Calculated properties

We ran r2SCAN meta-GGA on Zr4Zn2In5 [P2/m] and found that its volume is 20.9 Å³ per atom.
We ran r2SCAN meta-GGA on CePd2In(10-10) surface [P6_3/mmc] (8.0 Å film) (remark: doubtful: the cells may be in different spin or electronic states, so their differences needn't come from the stated change) and found that its net moment is 0.23 μB per atom.
We ran r2SCAN meta-GGA on Hf_Sc^0 in Sc3Hf5N8 [R-3m] (32-atom cell) and found that its mean outward shift of the defect site's first shell of neighbours is -0.012 Å and its largest shift of a host atom is 0.016 Å.
When V_Cl^0 (4-fold site) in Tl3CoCl5 [I4/mcm] (36-atom cell, from the pure elements) is calculated with r2SCAN meta-GGA, the defect formation energy is 2.69 eV.
We ran r2SCAN meta-GGA on Sn3GeO8(001) surface [Immm] (10.0 Å film) and found that its electron affinity is 6.07 eV.
We ran HSE06 hybrid DFT on Au substituting for Ta in M-type LuTaO4 [C2/c] (1 in 4) and found that its calculated widest gap near the Fermi level is 3.124 eV and its calculated gap between filled and empty levels is 3.124 eV.
When Se_Br in TiOBr [Pmmn] (1 in 8) is calculated with DFT-LDA, the density of states within about 0.4 eV of the Fermi level is 0.666 states/eV per atom.
We ran r2SCAN meta-GGA on As_i^0 in Ga3AlN3As [Pm] (32-atom cell, from the pure elements) and found that its defect formation energy is 4.16 eV.
We ran optPBE-vdW on Cl_O in HfZr3O [R-3m] (1 in 7) (remark: doubtful: it includes the strain energy of another functional's geometry) and found that its substitution energy is 4.70 eV.
When La3Y2 [R-3m] is calculated with HSE06 hybrid DFT, the calculated band gap is 0.00 eV.
When the (100) surface of TlHfSe2Cl [P21/m] (8.2 Å film) is calculated with r2SCAN meta-GGA, the electron affinity is 3.78 eV.
When V_Sr^0 (3-fold site) in Sr8PtBi5 [I-4] (28-atom cell, from the pure elements) is calculated with DFT (PBEsol) (remark: doubtful: a reported test of magnetic order or of stability may not show what is said of it), the defect formation energy is 2.47 eV.